## Ti₆ON₂ (No. 58), spin-orbit: if heavy
r²SCAN results
resistivity at 300 K of a square wire 8 nm wide in r2SCAN, with any correction for spin-orbit coupling: 30.2 μΩ cm

## Zn₅Y (No. 191)
r²SCAN results
resistivity at 300 K of a square wire 8 nm wide in r2SCAN, with any correction for spin-orbit coupling: 21.5 μΩ cm
Drude lifetime of the electrons at 300 K in r2SCAN, with any correction for spin-orbit coupling: 10.6 fs
phonon-limited resistivity at 77 K by Ziman's formula in r2SCAN, with any correction for spin-orbit coupling: 3.00 μΩ cm
plasma energy in r2SCAN, with any correction for spin-orbit coupling: 5.37 eV
rise of the phonon-limited resistivity with temperature at 300 K in r2SCAN, with any correction for spin-orbit coupling: 0.351 % per K
ratio of the highest to the lowest resistivity by direction: 1.58

## AgCu₇ (No. 225)
r²SCAN results
resistivity at 300 K of a square wire 8 nm wide in r2SCAN, with any correction for spin-orbit coupling: 10.8 μΩ cm
Drude lifetime of the electrons at 300 K in r2SCAN, with any correction for spin-orbit coupling: 29.5 fs
phonon-limited resistivity at 77 K by Ziman's formula: 0.34 μΩ cm
plasma energy in r2SCAN, with any correction for spin-orbit coupling: 8.70 eV
rise of the phonon-limited resistivity with temperature at 300 K in r2SCAN, with any correction for spin-orbit coupling: 0.360 % per K
ratio of the highest to the lowest resistivity by direction in r2SCAN, with any correction for spin-orbit coupling: 1.00

## AlCu₃Se₄ (No. 121)
r²SCAN results
resistivity at 300 K of a square wire 8 nm wide in r2SCAN, with any correction for spin-orbit coupling: 62.2 μΩ cm
Drude lifetime of the electrons at 300 K: 11.5 fs
phonon-limited resistivity at 77 K by Ziman's formula in r2SCAN, with any correction for spin-orbit coupling: 6.90 μΩ cm
plasma energy in r2SCAN: 3.36 eV
rise of the phonon-limited resistivity with temperature at 300 K in r2SCAN, with any correction for spin-orbit coupling: 0.357 % per K
ratio of the highest to the lowest resistivity by direction in r2SCAN, with any correction for spin-orbit coupling: 1.02